With HSE06, we obtain for dangling bond on a germanium atom with two Ge and one O nearest neighbors, in the vicinity of the GeO₂/Ge(001) interface (0.9 Å into the Ge from interface 1, total charge -1, reaction: Ge-H + H in a bond of the channel → bare Ge + H2) (remark: one path at one site in one model; the bonds that change differ from those named; not checked against measurements) an energy of the initial state relative to the neutral dangling bond alone, H2 in the gas and an electron at the conduction edge of Ge of 0.34 eV, an energy of the transition state relative to the neutral dangling bond alone, H2 in the gas and an electron at the conduction edge of Ge of 1.18 eV and an energy of the final state relative to the neutral dangling bond alone, H2 in the gas and an electron at the conduction edge of Ge of 0.02 eV.